Calculated properties

r2SCAN+U+rVV10 gives triclinic C₄H₂₀Cl₄CoN₂O₄ (space group P1̄, No. 2) an electron effective mass m_n* (density of states) of 13 m_e, an electron effective density of states (Nc) at room temperature of 1.2e+21 cm⁻³, a spacing of the two lowest conduction bands in the spin channel of the CBM of 0.88 eV, a ΔE from CBM to opposite-spin CBM of 1.45 eV, an effective hole mass of 5.3 m_e and a m*_DOS,h of 7.7 m_e.
r2SCAN+rVV10 gives triclinic C₁₀H₁₈O₃ (space group P1̄, No. 2) a ΔE(VB1–VB2) of 0.00 eV.
r2SCAN predicts that tetragonal Y₂RhAl₈ (space group P4/mmm, No. 123) has a small-sphere absorption in water over the 400–700 nm range of 12 μm²/μm³ and a small-sphere absorption in water over the 700–1350 nm range of 5.1 μm²/μm³.
r2SCAN+U predicts that Cr3(P2O7)2 (space group P-1) has a net spin moment of 0.1 μB/atom.